First-principles data

Compound; Space group; Functional; B0 [GPa]; experiment
AlInLi2S4; I-4; PET-MAD-S 1.6 (machine-learned potential); 44; -
Co2RhTa; P4/mmm; PBEsol; 279; -
rock salt TiN; Fm-3m; AM05; 304; bulk modulus = 277 GPa
zinc blende SiGe; -; AM05; 80; -
V2SiN2S2; P-6m2; PBE; 184; -
SnSc2O5; Cmcm; rigid-ion Morse (force field); 168; -
Ga2Y; P6/mmm; PBEsol; 82; -
ZrHfB2; P4/mmm; SevenNet-0 (machine-learned potential); 157; -
Mg7La; P4/mmm; r²SCAN; 38; -
GaIn2P3; I-4m2; PBEsol; 72; -
Au7Pd; Fm-3m; PET-OMat-S (machine-learned potential); 140; -
InBaAs; P3m1; SevenNet-0+D3(BJ) (machine-learned potential); 35; -